First-principles data

Compound; Symmetry; Case; Functional; Remark; Net spin moment of the cell [μB]; Largest spin moment on one atom [μB]
Cu2ZnSnSe4; I-42m; Co substituting for Cu, 1 in 8; AM05+U; doubtful: the moment doesn't fit the electron count, so bands are partly filled on this k-mesh; 2.522; 2.407
HfS3; P2_1/m; Ru substituting for S (Ru_S) (site 2 of 3), doped with 16.7% ruthenium; rev-vdW-DF2; doubtful: the cells may differ in a second way, such as a distortion that only some of them made, so their differences needn't come from the stated change; 0.066; 0.046
Mg3Zn3S4Se2; Cm; As substituting for Se (As_Se) (next to 2 Mg and 2 Zn), 1 in every 6 substituted; EV93; -; 0.995; 0.335
Hg3ZnSeTe3; R3m; Sb substituting for Te (Sb_Te) (next to 4 Hg), 1 in every 12 substituted; PBEsol+D3(BJ); doubtful: the moment doesn't fit the electron count, so bands are partly filled on this k-mesh; 0.617; 0.153
HfZrS3Te; P2/m; Nb substituting for Hf (Nb_Hf) (4-fold site), 1 in every 4 substituted; PBEsol; doubtful; 0.190; 0.165
K2PdF6; P-3m1; neutral vacancy on the K sublattice (V_K), 27-atom simulation cell; r2SCAN+rVV10; -; 1; 0.140
Mn2InTaO6; R3; neutral antisite Ta on the In sublattice (Ta_In), 40-atom simulation cell; r2SCAN+rVV10; doubtful: the moment doesn't fit the electron count, so bands are partly filled on this k-mesh; 1.899; 4.282
MgMnBi2S4Br2; C2/m; neutral vacancy on the Br sublattice (V_Br), 30-atom simulation cell; EV93; "not the ground state; doubtful: the moment doesn't fit the electron count, so bands are partly filled on this k-mesh"; 14.56; 4.365